Computed values

[HSE06] Co2Pt in Cmcm, spins up-up-down-down: calculated band gap = 0.00 eV
[rev-vdW-DF2] Ta2WGe2 in P4/mbm, #127: volume = 16.3 A^3/atom
[r2SCAN] In3Ga5P6As2 in R3m, #160: calculated band gap = 0.65 eV
[MACE-MPA-0 (machine-learned potential)] MgAuAg in I4mm, #107 (remark: without LO-TO splitting): maximum zone-center phonon frequency (no LO-TO splitting) = 210 cm⁻¹
[r2SCAN] MgHgGe2P4 in I-4, #82: θ_D^el = 339.9 K
[r2SCAN] IrInS4 in P2/m, #10: volume = 19.5 A^3/atom
[r2SCAN] Ta8Ge in I4/mmm, #139: density of states within about 0.2 eV of the Fermi energy = 0.801 states/eV per atom
[PET-OMAD-S (machine-learned potential)] NaZn2AlSe4 in P1, #1: transverse acoustic velocity v_T in polycrystalline form = 1.788 km/s, θ_D^el = 206.8 K